Compound	Symmetry	System	Theory	Remark	Result
NaSr3Sb2H	Immm, no. 71	-	SevenNet-0 (machine-learned potential)	-	compression modulus 32 GPa
Mg3VO4	P2/c	neutral O vacancy (next to 4 Mg and 2 V), 32-atom cell	DFT-PBEsol	-	M_tot per cell 0.000 μB; largest on-site spin moment 2.056 μB
TaRh3	P63/mmc, no. 194	-	DFT-PBEsol	-	mean density of states in a window of roughly ±0.4 eV centred on EF 0.587 states/eV per atom
Ba2CaRuO6	Fm-3m	(110) surface, 8.8 Å film	hybrid DFT (HSE06)	not the ground state; doubtful: it includes the strain energy of another functional's geometry	E_surf 0.73 J/m2
lithium superoxide	P21/c, no. 14	-	r²SCAN-L	-	calculated largest spacing between adjacent energy levels near the Fermi level 4.101 eV; calculated ε(lowest unoccupied) − ε(highest occupied) 0.408 eV
ilmenite zinc metastannate	-	point defect Re_Zn, 1 of 8 replaced	DFT (r2SCAN)	doubtful: differences from other cells or methods may come from unequal k-meshes, smearings or other settings	largest on-site spin moment 1.756 μB
YScPd	P-62m, no. 189	-	hybrid DFT (HSE06)	-	calculated band gap 0.00 eV
SrMgPdZn	R3m, no. 160	point defect Ca_Sr, 1 of 13 replaced	PET-OMAD-S (machine-learned potential)	-	substitution energy E_sub 0.05 eV
BaAg2InSe4	I-42m, no. 121	-	r²SCAN+D3(BJ)-ATM+SOC	-	mean density of states in a window of roughly ±0.2 eV centred on EF 0.330 states/eV per atom
RhPtPd2Ga2	Pmc21, no. 26	(110) slab, thickness t = 3.6 Å	DFT-PBEsol	-	E_surf 1.91 J/m2
Ti3Co2Au3	P-62m, no. 189	point defect Cu_Au, 1 of 9 replaced	DFT-PBEsol	-	substitution energy E_sub 0.53 eV
Na3Tl2Br5	C2/m	(100) surface, 12.6 Å film	mBEEF	doubtful: it includes the strain energy of another functional's geometry	E_surf 0.21 J/m2